Simulation summary

- ZnAlAsSe (11-20) surface (R3m), 8.0-Å-thick slab: TASK ionization potential 5.95 eV
- Y3CBi (P4/mbm): DFT-HSE06 calculated bandgap energy 0.00 eV
- NiAs-type NbS: DFT-HSE06 calculated bandgap energy 0.00 eV
- MoMnFeAl (F-43m): DFT-r2SCAN lowest Γ-point phonon frequency excluding acoustic modes (imaginary reported as negative) 203.3 1/cm
- Ga3Al2N2P3 (I-4m2): DFT-PBEsol bulk modulus B 113 GPa
- MgRh2Zn2, (100)-oriented slab, thickness: approx. 14 Å, indexing: ordered cell, substitution: Al for outermost Zn: vdW-DF-cx density of states within about 0.2 eV of the Fermi energy 0.360 states/eV per atom
- HfIn2 (I41/amd), (001) surface, 20.1 Å film: DFT-PBEsol specific surface energy 1.28 J/m2
- Mg2ZnO3 (Cmmm), neutral O-site vacancy (V_O) (site 2 of 4), 48-atom simulation cell: evGW0@PBEsol calculated widest gap in the density of states around EF 3.699 eV, calculated energy gap between occupied and unoccupied states 3.699 eV